Q: What does r2SCAN+rVV10 give for a Si atom (in C5H16NSi2; bonded to N and 2 C, and to Co of the surface) of reacted SiMe3(NHSiMe3) (split into C5H16NSi2 (on Co) and CH3 (on Co)) on bare Co(0001) (coverage 0.68 per nm²) (remark: other products may be lower)?
A: The bond length Si-N is 1.81 Å, the shortest bond length Si-C is 1.88 Å, the longest bond length Si-C is 1.89 Å, the bond length Si-Co (to the surface) is 2.31 Å and the height above the adsorbate-free surface's top heavy atom is 2.2 Å.

Task: estimate the PBEsol at r2SCAN's lattice result for Si on Al's site next to a vacancy of Al in wurtzite AlN [P63mc] (charge 0, C1 symmetry).
Answer: bond length Si-N (the shortest at the defect) 1.693 Å